First-principles data

the reaction Rh(acac)(cod)* → Rh(acac)* + cod* on Rh(111) precovered with 10.2 H per nm², 1.57 nm² cell, acac: acetylacetonate, cod: 1,5-cyclooctadiene
functional: harmonic transition-state theory on optB88-vdW//rev-vdW-DF2
remark: the same calculation in rev-vdW-DF2 missed its lab check on clean surfaces' barriers; only an estimate, as no saddle converged; may be too fast, as any rise to the separated fragments isn't counted
log10 k<sub>f</sub>(200 °C) in s⁻¹: -1.8
log10 k<sub>f</sub>(300 °C) in s⁻¹: 1.3
log10 k<sub>f</sub>(400 °C) in s⁻¹: 3.6
log10(s<sub>r</sub>) at 300 °C, with s<sub>r</sub> the reactive sticking coefficient without blocking by the layer: 0.0

reaction Ru(hfac)2(CO)2* → Ru(hfac)2(CO)* + CO* on Ru(0001) precovered with 15.7 Zn per nm², 1.59 nm² cell, hfac: hexafluoroacetylacetonate
functional: harmonic transition-state theory on optB88-vdW//rev-vdW-DF2
remark: the same calculation in rev-vdW-DF2 missed its lab check on clean surfaces' barriers; may be too fast, as any rise to the separated fragments isn't counted
log10 k<sub>f</sub>(200 °C) in s⁻¹: -3.8
log10 k<sub>f</sub>(300 °C) in s⁻¹: -0.9
log10 k<sub>f</sub>(400 °C) in s⁻¹: 1.2
log10 of the reactive sticking coefficient at 300 °C: -14.0

reaction Mo(CH2CHCH2)Cp(CO)2* + O* → Mo(cyclo[CCHCHCHCH])(CH2CHCH2)(CO)2* + OH* on Mo(321) precovered with 10.8 O per nm², slab cell with a surface area of 1.67 nm²
functional: harmonic transition-state theory on r2SCAN+rVV10//rev-vdW-DF2
remark: the same calculation in rev-vdW-DF2 missed its lab check on clean surfaces' barriers; an adsorbed state may be short-lived; it may split as it lands; may be too fast, as any rise to the separated fragments isn't counted
log10(k<sub>f</sub>/s⁻¹) at 200 °C, per site at unit coverages: -5.9
log10(k<sub>f</sub>/s⁻¹) at 300 °C, per site at unit coverages: -2.7
log10(k<sub>f</sub>/s⁻¹) at 400 °C, per site at unit coverages: -0.4

surface reaction cyclo[CH<sub>2</sub>CH<sub>2</sub>CH<sub>2</sub>CH<sub>2</sub>CH<sub>2</sub>CH<sub>2</sub>CHCH](ads) → cyclo[CH<sub>2</sub>CH<sub>2</sub>CH<sub>2</sub>CHCH<sub>2</sub>CH<sub>2</sub>CHCH](ads) + H(ads) on Ir(100)
functional: harmonic transition-state theory on RPBE//rev-vdW-DF2
log10 k<sub>f</sub>(200 °C) in s⁻¹: 1.1
log10 k<sub>f</sub>(300 °C) in s⁻¹: 3.0
log10 k<sub>f</sub>(400 °C) in s⁻¹: 4.4
lg(k<sub>rev</sub>/s⁻¹) at 300 °C, site-normalised, unit coverages: 6.3
log10 of the reactive sticking coefficient at 300 °C: -10.0